| Compound | Symmetry | System | Theory | Result |
|---|---|---|---|---|
| monoclinic MoO2F2·H2O | P21/m, monoclinic | - | r2SCAN | magnetic moment per atom 0.00 μB per atom |
| rhombohedral Ba(BH4)Br | R3m, rhombohedral | - | r2SCAN+rVV10 | bulk modulus 23 GPa; shear modulus 9 GPa; elastic modulus (E) 25 GPa |
| orthorhombic CaBeC (calcium beryllium carbide) | Pnma, orthorhombic | - | r2SCAN+rVV10 | E_form -0.18 eV/atom |
| tetragonal intermetallic MgCuSn | P4/nmm, tetragonal | wavelength: 633, thickness: 10 | PBEsol | minimum plasma frequency over polarization directions 4.94 eV; reflectance R at λ = 633 nm 32 %; plasmonic quality factor −ε1/ε2 at 633 nm 0.00; lightness L* 77; redness (a*) -13; CIELAB b* -13 |